formula  symmetry  functional  atomic volume [Å³ per atom]
CoFe3V2(PO4)6  P1  r²SCAN+U  11.8
Cs2NaLaCl6  C2/m  r²SCAN+rVV10  32.3
Ti4Au3Sn2  C2/m  r2SCAN  18.0
La3Ni2Rh2Ge4  Immm  r2SCAN  19.9
FeBPO4(OH)2  P3221  r²SCAN+U  9.5
HfBi  Cmcm  r2SCAN  24.6
Sr2InBiAs  P21/m  r²SCAN+rVV10  31.3
Cr2Rh5Ir  Amm2  r2SCAN  13.5
Cu3RuCl2F6  C2/m  r2SCAN  14.5
Cu2Au4Al3  C2/c  r2SCAN  15.6
PaI4Cl  I4/m  r²SCAN+rVV10  42.1
Fe6PdPt5  Immm  r2SCAN  13.9
V4WFe5  P4/mmm  r2SCAN  12.9
LiTl2IrO6  C2/m  r2SCAN  12.0
Na3RuO5  P3121  r2SCAN  12.9
Tl2SrMnCl6  R-3  r²SCAN+U+rVV10  28.5